First-principles data

* Li4CoSiO6 (space group C2): r2SCAN+U avg. Bader vol. (Li) 2.7 Å3, avg. Bader vol. (Co) 6.6 Å3, avg. Bader vol. (Si) 2.5 Å3, avg. Bader vol. (O) 12.1 Å3
* tetragonal Ni5GaP (space group P4/mmm): r²SCAN avg. Bader vol. (Ni) 11.0 Å3, avg. Bader vol. (Ga) 11.2 Å3, avg. Bader vol. (P) 12.4 Å3